Computed values

Task: estimate the PBEsol on r²SCAN geometries result for the recoil ejection of Hf(NH2) from the surface of aminated monoclinic HfO₂(001) with 3.8 bridging NH₂ and 3.8 bridging OH per nm² (Hf(NH₂) kicked as a unit along the outward surface normal, shared ligands included, bound by 5 Hf-O and 1 N-Hf bonds, Hf 2.15 Å below the topmost atom, 1.06 nm² supercell, T = 0 K) (remark: not checked against measurements).
Answer: unrelaxed removal energy of neutral Hf(NH₂) (all atoms fixed) 20.17 eV

Task: estimate the r2SCAN result for the recoil ejection of Mo from the surface of monolayer of MoS2, then modified (S replaced by Cl: 2.9 per nm²) (kick along the outward normal to the Mo atom, which has 4 Mo-S and 2 Mo-Cl bonds to the surface and lies 1.90 Å below the highest atom, 1.40 nm² cell at 0 K) (remark: not checked against measurements).
Answer: unrelaxed removal energy of neutral Mo (all atoms fixed) 8.93 eV

Task: estimate the r²SCAN+rVV10 on r²SCAN geometries result for the recoil ejection of RuCl from the surface of clean Ru(0001) surface after addition of 1.3 Cl/nm² (kick along the outward normal to the group fragment of 1 Ru and 1 Cl as a whole with ligands that it shared with its neighbours, which has 9 Ru-Ru and 2 Cl-Ru bonds to the surface and whose Ru lies 1.95 Å below the highest atom, 0.76 nm² cell at 0 K) (remark: the same calculation in r2SCAN missed its lab check on differences between elements' cohesive energies).
Answer: frozen-atom removal energy (to take neutral fragment of 1 Ru and 1 Cl far away with every atom frozen) 9.21 eV

Task: estimate the r²SCAN+rVV10 on r²SCAN geometries result for the recoil ejection of P from the surface of clean InP(110) surface (θ = 50° from the outward normal, φ random over open azimuths, P with 3 P-In surface bonds sitting 0.01 Å beneath the highest atom, 1.47 nm² cell, T = 0 K) (remark: not checked against measurements).
Answer: unrelaxed removal energy of neutral P (all atoms fixed) 5.57 eV

Task: estimate the RPBE on r²SCAN geometries result for the recoil ejection of H from the surface of clean Si(100)-p(2×2) buckled-dimer surface after addition of 13.5 H atoms per nm² (H knocked outward at 0° to the surface normal, no atom higher, 1 H-Si bond to the substrate, 1.18 nm² supercell at 0 K) (remark: the same calculation in r2SCAN missed its lab check on differences between elements' cohesive energies).
Answer: unrelaxed removal energy of neutral H (all atoms fixed) 3.69 eV

Q: What does r²SCAN+rVV10 on r²SCAN geometries give for the recoil ejection of Al(OH) from the surface of hydroxylated α-Al2O3(0001), with 5.1 terminal OH and 5.1 bridging OH per nm² (recoil group: whole Al(OH), direction: outward normal, Al-O bonds to surface: 3, depth of group's Al below highest atom: 2.31 Å, cell: 1.37 nm², temperature: 0 K) (remark: not checked against measurements)?
A: The unrelaxed removal energy of neutral Al(OH) (all atoms fixed) is 11.31 eV.

Task: estimate the r²SCAN+rVV10 on r²SCAN geometries result for the recoil ejection of Zn from the surface of reconstructed a-InGaZnO₄ surface with OH (Zn atom 1.66 Å below the topmost atom, with 4 Zn-O bonds to the surface, recoil along the outward surface normal, 1.16 nm² cell, 0 K) (remark: not checked against measurements; a learned potential made the glass).
Answer: unrelaxed removal energy of neutral Zn (all atoms fixed) 8.55 eV

Task: estimate the PBEsol on r²SCAN geometries result for the recoil ejection of F from the surface of clean W(110) surface after addition of 4.7 F/nm² (F atom 0.12 Å below the topmost atom, with 3 F-W bonds to the surface, recoil along the outward surface normal, 0.85 nm² cell, 0 K) (remark: the same calculation in r2SCAN missed its lab check on differences between elements' cohesive energies).
Answer: unrelaxed removal energy of neutral F (all atoms fixed) 5.49 eV

Q: What does r2SCAN give for the recoil ejection of Al from the surface of bare Al(100) (kick along the outward normal to the Al atom, which has 12 Al-Al bonds to the surface and lies 2.03 Å below the highest atom, 1.27 nm² cell at 0 K) (remark: this method missed its lab check on differences between elements' cohesive energies; not converged with the k-mesh)?
A: The unrelaxed removal energy of neutral Al (all atoms fixed) is 4.86 eV.

Task: estimate the HSE06 on r²SCAN geometries result for the recoil ejection of SiHO from the surface of Si₀.₅Ge₀.₅(100)-(2×1) with one H per dimer atom plus 0.8 additional O per nm² (kick along the outward normal to the group SiHO as a whole with ligands that it shared with its neighbours, which has 1 Si-Si, 1 Si-Ge and 1 O-Si bonds to the surface and whose Si lies 1.38 Å below the highest atom, 1.22 nm² cell at 0 K) (remark: not checked against measurements).
Answer: unrelaxed removal energy of neutral SiHO (all atoms fixed) 7.53 eV

Q: What does r²SCAN+rVV10 on r²SCAN geometries give for the recoil ejection of Zn from the surface of hydroxylated wurtzite ZnO(0001), with 5.6 bridging OH per nm² (kick along the outward normal to the Zn atom, which has 4 Zn-O bonds to the surface and lies 2.37 Å below the highest atom, 1.08 nm² cell at 0 K) (remark: not checked against measurements)?
A: The unrelaxed removal energy of neutral Zn (all atoms fixed) is 7.97 eV.

Task: estimate the PBEsol on r²SCAN geometries result for the recoil ejection of SiCl2 from the surface of a-SiO₂ with OH (reconstructed) + 4.1 HCl nm⁻² (recoil group: whole SiCl₂, direction: outward normal, Si-O bonds to surface: 2, depth of group's Si below highest atom: 2.29 Å, cell: 1.45 nm², temperature: 0 K) (remark: not checked against measurements; a learned potential made the glass).
Answer: unrelaxed removal energy of neutral SiCl₂ (all atoms fixed) 10.25 eV

Q: What does r²SCAN+rVV10 on r²SCAN geometries give for the recoil ejection of Ni from the surface of clean NiAl(110) surface (outward normal recoil of Ni (4 Ni-Ni, 6 Ni-Al surface bonds, depth 0.17 Å below the top atom), cell area 0.92 nm², 0 K) (remark: not checked against measurements)?
A: The unrelaxed removal energy of neutral Ni (all atoms fixed) is 6.17 eV.

Q: What does RPBE on r²SCAN geometries give for the recoil ejection of Ge from the surface of Ge(100)-2×1 fully covered by H-Ge-Ge-H dimers (kick along the outward normal to Ge, 4 Ge-Ge bonds to the surface, 2.72 Å below the highest atom, 1.28 nm² cell at 0 K) (remark: the same calculation in r2SCAN missed its lab check on differences between elements' cohesive energies)?
A: The unrelaxed removal energy of neutral Ge (all atoms fixed) is 6.47 eV.